Calculated properties

Calculations on IrH(PF3)4* → IrH(PF3)3* + PF3* on Ir(111) precovered with 5.0 O atoms/nm² (slab cell with a surface area of 1.61 nm²) with optB88-vdW//rev-vdW-DF2 (remark: the same calculation in rev-vdW-DF2 missed its lab check on clean surfaces' barriers; the saddle is mainly another motion than the bond's breaking) yield a reaction barrier measured from the adsorbed reactant of 0.89 eV.
With r2SCAN+rVV10//rev-vdW-DF2, we obtain for the reaction CH3CH2OH* → CH3CH2O* + H* on Rh(111) precovered with 1.3 hfac per nm² (1.57 nm² cell, hfac: hexafluoroacetylacetonate) (remark: the same calculation in rev-vdW-DF2 missed its lab check on clean surfaces' barriers; the slab's lower magnetic state isn't used) a reaction barrier measured from the adsorbed reactant of 1.18 eV and a reverse reaction barrier with respect to separately adsorbed products of 1.22 eV.